{"formula": "chi-W₅Re₂₄", "xc": "r2SCAN", "volume [Å³/atom]": 15.1}
{"formula": "cubic Pd₇Se₆(100) surface", "sg": "Pm3̄m", "xc": "r2SCAN", "remark": "on the Pd7Se4 side of (100), next to Pd", "barrier to splitting gaseous CH4 in r2SCAN [eV]": 0.70, "barrier to splitting adsorbed CH4 in r2SCAN [eV]": 0.95, "transition-state energy for splitting CH4 in r2SCAN [eV]": 0.70, "energy of CH4's fragments side by side in r2SCAN [eV]": 0.50}
{"formula": "Ca2AlNbO6", "sg": "R3", "case": "neutral O vacancy", "xc": "r2SCAN", "change of the net moment by a vacancy [μB]": 0.00}
{"formula": "triclinic Sc₅AsS₆", "sg": "P1", "xc": "r2SCANh", "volume [Å³/atom]": 21.3}
{"formula": "monoclinic Cu₁₆Ta₃Nb₁₂WO₄₈(110) surface", "sg": "C2", "xc": "r2SCAN", "remark": "perhaps lowered by a distortion", "surface energy [J/m2]": 0.64}
{"formula": "tetragonal Co₂₁PdAl₁₇Te₂", "sg": "I4mm", "xc": "r2SCAN", "formation energy [eV/atom]": -0.42}
{"formula": "MgAl3As3Te", "sg": "Pmc21", "xc": "r2SCAN", "formation energy [eV/atom]": -0.67}
{"formula": "trigonal CsZr₆B₃Te₆(0001) surface", "sg": "P3̄1m", "xc": "r2SCAN+rVV10", "work function [eV]": 1.91}
{"formula": "monoclinic NaHf₄Nb₆Sn₄C₈", "sg": "P2/m", "xc": "r2SCAN", "bulk modulus [GPa]": 101}
{"formula": "triclinic Zr₂Si₂Te₄Se₃", "sg": "P1̄", "xc": "r2SCAN+rVV10", "energy above competing phases [meV/atom]": 37}
{"formula": "orthorhombic lithium manganese phosphate", "sg": "Cmcm", "xc": "r2SCAN+U", "net magnetic moment [μB/atom]": 0.00}
{"formula": "trigonal Ti₂NbAu₂B₄", "sg": "P3̄m1", "xc": "PBEsol", "shear modulus [GPa]": 109, "Young's modulus [GPa]": 278}